Calculated properties

* Ba2SeO5 [I4mm, no. 107]: HSE calculated minimum vertical gap between the valence and conduction bands 3.86 eV
* Cd5Te4S [R3m]: r²SCAN r2SCAN-calculated ε_inf 7.29
* BaZn12 [I4/mmm, no. 139], (110) surface: r²SCAN (remark: on the BaZn2 side of (110), O next to Ba, H to Ba and Zn) dissociative chemisorption energy of H2O with fragments on neighbouring sites at the r²SCAN level -1.07 eV
* ordered Hf0.5Zr0.5Tc [Fm-3m, no. 225]: r²SCAN compression modulus 190 GPa
* Ta5Mo2 [I4/mmm, no. 139]: r²SCAN E_f -0.13 eV atom⁻¹
* In2Se2S [I41md, no. 109], (110) surface: r²SCAN+rVV10 (remark: perhaps lowered by a distortion) surface energy γ 0.46 J m⁻²
* Pb2GeTeSe2 [P3m1]: HSE valence-band Nv*K* at the HSE06 level 3.9, minimum effective mass of holes over all directions at the HSE06 level 0.20 mₑ, HSE06 hole effective mass along the heaviest direction 0.34 mₑ, smallest HSE06 direct gap between the top two valence bands near the band edge 0.36 eV, assured HSE06 complexity factor for holes 2.7, assured m*_DOS,h (HSE06) 0.50 mₑ
* AgZn2Al [R-3m, no. 166], (10-14) surface: r²SCAN (remark: on (10−14), N nearest to Al, H to Zn) r2SCAN NH3* dissociation barrier 1.41 eV, ΔE‡_diss from NH3(g) (r²SCAN) 0.77 eV, NH3 dissociation TS energy (r2SCAN) 0.774 eV
* Ba2HfO4 [I4/mmm], neutral Hf vacancy: r²SCAN total magnetic moment change ΔM upon vacancy formation 0.00 μB
* Lu2Se2S [R-3m]: G0W0 from r²SCAN calculated G0W0 band gap 2.72 eV
* Ag2CdSiTeSe3 [Cm, no. 8], Mn incorporated on the Si sublattice: r²SCAN+rVV10, against HSE06's band edges donor ionisation energy (EC − ED) 1.16 eV, EA − EV 0.47 eV, energy separation between the deepest defect level and the nearest band edge 0.47 eV
* LaHf2F11 [Ibam]: HSE calculated minimum vertical gap between the valence and conduction bands 9.10 eV